DFT results

* AgCuNiSn (Pmn21), (100) surface, 8.7 Å film: DFT (PBE) (remark: doubtful: it includes the strain energy of another functional's geometry) surface energy 0.81 J/m²
* Sn3Ge2Pb (No. 44), (010) facet, 13.4 Å film: DFT (PBEsol) electronic density of states near the Fermi level (within about 0.2 eV) 0.256 states/eV per atom
* zincblende Si0.5Ge0.5 (No. 216), (110) facet, 7.8 Å film, hydrogen-capped: HSE06@PBE calculated bandgap 1.84 eV; vs experiment: Si0.5Ge0.5 (alloy, amorphous): optical gap 1.43 eV (film, hydrogenated a-Si,Ge:H, about 50 at.% Ge, magnetron sputtered, Tauc plot)
* ordered Sn0.5Ge0.5Se (No. 160), (11-20) facet, 8.2 Å film: HSE06@PBE calculated minimum direct energy gap 1.403 eV
* ZnSnO3 (No. 12), (001) facet, 17.7 Å film: DFT (PBEsol) ionisation energy 7.73 eV
* alpha-LiAlO2 (R-3m), (11-20) surface, 4.2 Å film: r²SCAN+D4 ionisation energy 5.47 eV
* WC-type VN (P-6m2), (11-20) surface, 6.9 Å film: DFT (PBE) mean nearest-neighbour distance 1.992 Å, geometric slab thickness excluding atomic radii 5.295 Å, minimum nearest-neighbour distance 1.908 Å
* spinel MgIn2S4: DFT (r2SCAN) maximum phonon frequency at Γ (simulation cell) 353.9 cm-1